First-principles data

Crystal, Space group, System, Functional, Displacement d_max of the most displaced host atom [Å]
ordered Sn0.1Si0.4Ge0.5, "Cm, monoclinic", "neutral interstitial Ge, 30-atom cell", DFT-LDA, 1.431